Computed values

baddeleyite-type hafnium oxide, Rh interstitial (Rhᵢ), charge +2, spin 1/2, about Ci symmetry, nucleus: O with 4 Hf at 2.18 to 2.28 Å, 2.61 Å from the atom with the most spin, mean of 2 alike by DFT-HSE06 (remark: the sign means little, as η is near 1) → quadrupole coupling eQVzz/h of ¹⁷O -1.71 MHz, field-gradient asymmetry η 0.90
theta-alumina, Al-site Mg adjacent to a vacancy on the O sublattice (MgAl–VO), charge 0, spin 1/2, on the O site with 3 Al at a mean 1.83 Å and the Al site with 6 O at a mean 1.93 Å, about C1 symmetry, nucleus: O with 4 Al at 1.78 to 1.99 Å, 1.78 Å from the atom with the most spin by r²SCAN on HSE06 geometries (remark: this charge is never the stable one) → quadrupole coupling eQVzz/h of ¹⁷O -1.04 MHz, net spin on the atom (in its Voronoi cell) 0.019 electrons
HfSiO4 (space group I41/amd), Al on Si's site next to F on O's site, charge -1, spin 1/2, about Cs symmetry, nucleus: O with 1 Si at 1.63 Å and 2 Hf at 2.11 to 2.25 Å, 4.35 Å from the atom with the most spin, mean of 2 alike by r²SCAN on HSE06 geometries (remark: this charge is never the stable one; the sign means little, as η is near 1) → quadrupole coupling eQVzz/h of ¹⁷O -2.65 MHz
monoclinic zirconia (space group P2₁/c), Zr-site Pd (PdZr), charge -3, spin 1/2, about C1 symmetry, nucleus: O with 2 Zr at 1.96 to 2.05 Å and 1 Pd at 2.16 Å, 2.16 Å from the atom with the most spin by r²SCAN on HSE06 geometries → quadrupole coupling eQVzz/h of ¹⁷O -1.31 MHz, net spin on the atom (in its Voronoi cell) 0.056 electrons
zircon (ZrSiO₄), vacancy on the O sublattice adjacent to the H interstitial (V_O–Hᵢ), charge 0, spin 1/2, about Cs symmetry, nucleus: O with 1 Si at 1.62 Å and 2 Zr at 2.12 to 2.25 Å, 4.42 Å from the atom with the most spin, mean of 2 alike by DD-PBE0 on HSE06 geometries (remark: this charge is never the stable one; the sign means little, as η is near 1) → quadrupole coupling eQVzz/h of ¹⁷O 2.49 MHz
rutile titanium dioxide (space group P4₂/mnm), Ti-site Ir (IrTi), charge +3, spin 1, about D2h symmetry, nucleus: O with 3 Ti at 1.94 to 1.98 Å, 3.54 Å from the atom with the most spin, mean of 4 alike by r²SCAN on HSE06 geometries (remark: the ground state is unsure) → quadrupole coupling eQVzz/h of ¹⁷O 1.38 MHz, net spin on the atom (in its Voronoi cell) 0.010 electrons
antiferrodistortive strontium titanate, Ti-site Cd (CdTi), charge -1, spin 1/2, about C1 symmetry, nucleus: O with 2 Ti at 1.89 to 2.06 Å and 2 Sr at 2.72 to 2.74 Å, 2.69 Å from the atom with the most spin by DD-PBE0 on HSE06 geometries (remark: this charge is never the stable one; some of the distortion may be the host's own; the sign means little, as η is near 1) → quadrupole coupling eQVzz/h of ¹⁷O 1.10 MHz